Simulation summary

Q: What does GW (G0W0@PBEsol) give for ordered GaSe0.375S0.625 (Cm)?
A: The calculated Eg is 2.00 eV.

Q: What does PBEsol give for the (0 0 1) facet of AlP (P4_2/mnm) (3.9 Å film)?
A: The calculated Eg is 2.31 eV.
In experiments on bulk AlP (F-43m), the band gap is 2.45 eV (300 K).

Task: estimate the HSE06 result for Bi3SbS6 (Cmc2_1).
Answer: calculated Eg 1.87 eV

Task: estimate the HSE06+D3(BJ) result for SiS2 (P21/c).
Answer: calculated Eg 4.12 eV

Task: estimate the HSE06 result for Hf3Cu4SiGe (P-6).
Answer: calculated Eg 0.00 eV

Task: estimate the LDA result for BaMgAsH (P4/nmm).
Answer: calculated Eg 1.04 eV

Q: What does HISS+SOC give for the (1 0 0) facet of Ni2GaGe2 (Pmmn) (6.0 Å film)?
A: The calculated Eg is 0.00 eV.

Task: estimate the PBEsol result for ordered Ni3In0.5Ga0.5 (P4/mmm).
Answer: calculated Eg 0.00 eV

Q: What does LDA give for the (1 0 0) facet of NaFe2Sb2 (I4/mmm) (3.5 Å film)?
A: The calculated Eg is 0.00 eV.

Task: estimate the rMS-RPBEl result for SrLa2Ag6 (P6/mmm).
Answer: calculated Eg 0.00 eV

Q: What does LDA give for MgPdGa (P-62m)?
A: The calculated Eg is 0.00 eV.

Task: estimate the HSE06 result for ZrAgAl (I4mm).
Answer: calculated Eg 0.00 eV